First-principles data

HSE06 on r2SCAN geometries gives an O atom (bonded to 2 In, 1 Ga and 1 Zn at 1.98 to 2.44 Å) in a-InGaZnO₄ cooled at a rate of 3 × 10¹² K/s (melt-quench model no. 4, without defects) (remark: such values missed their lab check; a learned potential made the glass) a ¹⁷O quadrupolar coupling constant C_Q of 2.69 MHz.